Computed values

hydroxylated monoclinic HfO2(001) surface (7.6 bridging OH/nm²), Hf atom (in Cl2HHfO; bonded to O and 2 Cl, and to 3 O of the surface) of the adsorbed product of the step O-HfCl3* + H2O → O-HfCl2(OH)* + HCl (earlier: HfCl4 binds at O-H and loses Cl as HCl), coverage = 0.95/nm2 / PBEsol ΔSCF on r2SCAN+rVV10 geometries (remark: not checked against measurements; the product may have lower forms; less sure for a transition metal in a compound) / Hf 4f7/2 XPS peak shift in binding energy, referenced to Hf with 4 bonded Cl neighbours in HfCl4 vapour -2.43 eV